DFT results

According to HISS, substitutional carbon (C_O) with additional hydrogen near the a-HfO2/a-InGa3Zn2O8 heterointerface (6.8 angstroms inside the InGa3Zn2O8 (amorphous) from interface 2) (remark: one site in one model; one charge is only metastable; the glass itself may hold the carrier; includes a wider rearrangement of the stack; an unsure charge correction; the same calculation in HSE06 missed its lab check) has an ε(+3/+2) − E_VBM, a-InGa3Zn2O8 of 4.60 eV.
At the HISS level, C on O's site with added H near the interface of amorphous Al2O3 on amorphous InGa3Zn2O8 (1.8 Å into the amorphous InGa3Zn2O8 from interface 1) (remark: one site in one model; a metastable level in HSE06; includes a wider rearrangement of the stack; its depth differs with its charge; the same calculation in HSE06 missed its lab check) shows an ε(+2/+1) − E_VBM, a-InGa3Zn2O8 of 2.40 eV.